DFT results

Q: What does DD-PBE0 on r2SCAN geometries give for an extra Rh atom in organosilicate glass (SiCOH) with one methyl group to three Si (charge -1, Fermi level at mid-gap, mean over cells' lowest sites) (remark: not checked against measurements; the glass is a bond-switching model)?
A: The solution energy relative to an isolated Rh atom is 1.56 eV.

Task: estimate the r²SCAN result for interphase-boundary diffusion of H along coincidence-matched Cu(111)/Al-terminated α-Al2O3(0001) (13:4 surface unit cells, twist angle 13.9°, in-plane strain in Al2O3 of -4.2% and -4.2%) (remark: this method missed its lab check; an idealized interface; the cell's two interfaces act on each other across the thin layer).
Answer: activation energy for diffusion along [-101] (including any defect formation energy) 0.39 eV, activation energy for diffusion along [1-21] (including any defect formation energy) 0.39 eV, activation energy in the easiest direction minus the bulk value 0.03 eV and difference between grain-boundary and bulk activation energies plus segregation energy (lowest-barrier direction) -0.46 eV

Task: estimate the r²SCAN result for an O atom (bonded to 3 Ga; 2.88 Å from the defect) at interstitial H (charge -1; as H on metal; nearest metals Ga at 1.6 Å, Zn at 2.1 Å, Zn at 2.8 Å, Ga at 2.9 Å and Zn at 3.5 Å) in amorphous Ga-Zn oxide (Ga:Zn = 2:1) (remark: such values missed their lab check; a learned potential made the glass; usually not the lowest form at this charge; includes a lasting rearrangement of the glass).
Answer: nuclear quadrupole coupling constant C_Q of ¹⁷O 6.08 MHz and EFG asymmetry parameter η 0.29

Q: What does PBEsol on HSE06 geometries give for the Mg-Mg pair (Mg(Al)–Mg(Al)) in theta-aluminium oxide (charge +1, spin 3/2, on the Al site with 4 O at a mean 1.77 Å and the Al site with 6 O at a mean 1.93 Å, about C1 symmetry, nucleus: O with 1 Al at 1.88 Å and 2 Mg at 1.91 to 2.06 Å, with the most spin)?
A: The isotropic ¹⁷O HFCC is -7.03 MHz, the anisotropic ¹⁷O hyperfine coupling constant b (A∥ = a + 2b) is -28.5 MHz, the eQV_zz/h at the ¹⁷O nucleus is -9.68 MHz and the Voronoi atomic spin population ρ is 0.607 electrons.